First-principles data

- PtRuMn₂P₂ [Pmn2₁]: PET-OMat-S (machine-learned potential) lowest optical-branch frequency at the BZ center (negative for an imaginary mode) 64.98 cm-1
- ReCoP [Pnma]: PET-OMat-S (machine-learned potential) lowest optical-branch frequency at the BZ center (negative for an imaginary mode) 123.2 cm-1
- InAgAu₃ [P3m1]: PET-OMat-S (machine-learned potential) lowest optical-branch frequency at the BZ center (negative for an imaginary mode) 45.68 cm-1
- Zn₂CdMgTe₄ [Cm]: DFT (PBEsol) lowest optical-branch frequency at the BZ center (negative for an imaginary mode) 32.49 cm-1
- ordered Mg₀.₅Hg₀.₅I₂ [P2₁/m]: PBE+D3(BJ) lowest optical-branch frequency at the BZ center (negative for an imaginary mode) 15.42 cm-1
- Zn₂HfBa [P4/mmm]: PET-MAD-S 1.6 (machine-learned potential) lowest optical-branch frequency at the BZ center (negative for an imaginary mode) 64.89 cm-1
- CuAgSrSi [R3m]: PET-MAD-S 1.6 (machine-learned potential) lowest optical-branch frequency at the BZ center (negative for an imaginary mode) 94.67 cm-1
- InGa2Sb3 [Imm2]: PET-MAD-S 1.6 (machine-learned potential) lowest optical-branch frequency at the BZ center (negative for an imaginary mode) 49.98 cm-1
- NiCoBeGe [F4̄3m]: DFT (PBEsol) lowest optical-branch frequency at the BZ center (negative for an imaginary mode) 200.8 cm-1
- Ta2Nb2BC [P-3m1]: PET-OMAD-S (machine-learned potential) lowest optical-branch frequency at the BZ center (negative for an imaginary mode) 56.07 cm-1
- ZnCd₂MgO₄ [P3m1]: DFT (PBEsol) lowest optical-branch frequency at the BZ center (negative for an imaginary mode) 36.96 cm-1
- CoFeAs₂ [Pmn2₁]: DFT (PBEsol) lowest optical-branch frequency at the BZ center (negative for an imaginary mode) 130.3 cm-1
- Y2Al2GeSi [Amm2]: SevenNet-0 (machine-learned potential) lowest optical-branch frequency at the BZ center (negative for an imaginary mode) 99.02 cm-1
- TaMoS4 [Pmmn]: DFT-LDA lowest optical-branch frequency at the BZ center (negative for an imaginary mode) 27.33 cm-1
- AlGaInP₃ [P3m1]: PET-OMAD-S+D3(BJ) (machine-learned potential) lowest optical-branch frequency at the BZ center (negative for an imaginary mode) 49.91 cm-1
- PdPtSi [P6̄2m]: PET-OMAD-S (machine-learned potential) lowest optical-branch frequency at the BZ center (negative for an imaginary mode) 53.78 cm-1
- HfNb3Ti2C6 [C2/m]: PET-OMat-S (machine-learned potential) lowest optical-branch frequency at the BZ center (negative for an imaginary mode) 137.7 cm-1
- MoTa₂ [Fmmm]: EAM (force field) lowest optical-branch frequency at the BZ center (negative for an imaginary mode) 73.29 cm-1
- CdZn4STe4 [Imm2]: PET-MAD-S 1.6 (machine-learned potential) lowest optical-branch frequency at the BZ center (negative for an imaginary mode) 43.26 cm-1
- NbV2Si6 [C222]: PET-OMAD-S (machine-learned potential) lowest optical-branch frequency at the BZ center (negative for an imaginary mode) 157.1 cm-1
- BiNaSSe [R3m]: PET-MAD-S 1.6 (machine-learned potential) lowest optical-branch frequency at the BZ center (negative for an imaginary mode) 72.80 cm-1
- ordered In₀.₂Ga₀.₈P [R3m]: DFT (PBEsol) lowest optical-branch frequency at the BZ center (negative for an imaginary mode) 45.47 cm-1
- MoWC [P2₁/c]: PET-MAD-S 1.6 (machine-learned potential) lowest optical-branch frequency at the BZ center (negative for an imaginary mode) 96.28 cm-1
- ordered W₀.₆Mo₀.₄Si₂ [Fmmm]: MACE-MPA-0 (machine-learned potential) lowest optical-branch frequency at the BZ center (negative for an imaginary mode) 101.2 cm-1